HSE06 on r2SCAN+rVV10 geometries run on perovskite CaTiO₃/CaHfO₃ (110) superlattice, repeating sequence of 1 then 1 cation planes, unstressed cell (remark: not checked against measurements) finished: energy relative to 0.5 perovskite CaTiO3 + 0.5 perovskite CaHfO3 = 72.6 meV per formula unit